Simulation summary

Q: What does HISS+SOC give for Al₃BiGaP₃ in R3m?
A: The lowest zone-center optical phonon frequency (negative if imaginary) is 88.01 cm⁻¹.

Q: What does CHGNet 0.3.0 (machine-learned potential) give for AgO₄TaZn in I4̄?
A: The average volume per atom is 17.2 Å3/atom.

Q: What does HSEsol give for InRu₂Y₃ in P4/mmm ([100] axis strained uniaxially by +1%)?
A: The average volume per atom is 21.2 Å3/atom.

Q: What does hybrid DFT (HSE06) give for PbFCl-type CaClF (+2.4% biaxial strain in (001), no Poisson relaxation) (remark: without LO-TO splitting)?
A: The highest optical phonon frequency at Γ is 324 cm⁻¹.

Task: estimate the DFT (r2SCAN) result for Ba₃Ga₂O₆ in I4/mmm (under 10 GPa pressure).
Answer: average volume per atom 14.3 Å3/atom

Q: What does r2SCAN+rVV10 give for Mo₃Se₈Ta in P6̄m2 (-0.8% (0001) biaxial strain)?
A: The density of electronic states g(E) within roughly 0.4 eV on either side of the Fermi level is 0.205 states/eV per atom.

Q: What does optB86b-vdW give for Hf₂N₄VZr in Pmmm (remark: doubtful: it includes the strain energy of another functional's geometry)?
A: The formation energy from the elements is -1.75 eV/atom.

Q: What does PET-MAD-S 1.6 (machine-learned potential) give for HgV₈ in I4/mmm (remark: without LO-TO splitting)?
A: The highest optical phonon frequency at Γ is 303 cm⁻¹.

Q: What does TASK give for KTaO₃ (potassium tantalate) in Pm3̄m (input structure in space group P4mm)?
A: The theoretical band gap is 3.18 eV.
Experiment gives it a band gap of 3.5 eV (n-type).

Q: What does HLE17 give for Cd5HgS3Te3 in Cm (-0.8% biaxial strain in the (001) plane)?
A: The electron effective mass m* is 0.14 m_e.

Task: estimate the SevenNet-l3i5 (machine-learned potential) result for Ba₂NiPtZn₆ in Fm3̄m (remark: without LO-TO splitting).
Answer: highest optical phonon frequency at Γ 307 cm⁻¹

Task: estimate the hybrid DFT (HSE06) result for Sc3InGaN5 in Imm2 (-3% biaxial strain in the (001) plane).
Answer: a-axis lattice constant 3.065 Å, lattice parameter b 4.383 Å, c-axis lattice parameter 16.03 Å, density ρ 6.005 g/cm³, average nearest-neighbor distance ⟨dNN⟩ 2.170 Å and shortest bond length from Ga to its first coordination sphere 2.119 Å